With LAK on r2SCAN geometries, we obtain for MgZnO2 (Pmc21) with Mo on 6.25% of the Zn sites (1.3×10²¹ cm⁻³) (ordered alloy, periodic array of neutral dopants, at the undoped r2SCAN lattice, site symmetry 1, no spin-orbit coupling) (remark: not checked against measurements; another form is close in energy, and other methods may prefer it; its carriers are neither clearly free nor bound) a majority-channel Mo d-level centroid in the conduction band, E − E_VBM of 4.34 eV, a bottom of the majority-spin molybdenum d band within the conduction band above the valence-band edge of 4.12 eV, an E_top(majority-spin Mo d, CB) − E_VBM of 4.48 eV, an occupation of the Mo d level in the conduction band in the majority-spin channel of 0.0 % and a Mo site-projected fraction of the majority-channel Mo d-like CB states of 63 %.